Simulation summary

| compound | space group | system | theory | substitution energy [eV] |
|---|---|---|---|---|
| 4H-silicon carbide | P63mc, No. 186 | boron substitutional on carbon (site 2 of 2), 1 in 16 | SevenNet-l3i5+D3(BJ) (machine-learned potential) | 1.75 |